First-principles data

According to r²SCAN+rVV10, Ru(EtCp)2 adsorbed on bare NiAl(110) (coverage 1.08 × 10¹⁴ cm⁻², molecular state) has a shortest nonbonded distance from adsorbate H to surface Ni of 2.58 Å and a largest change in Ru-C bond length on adsorption of 0.022 Å.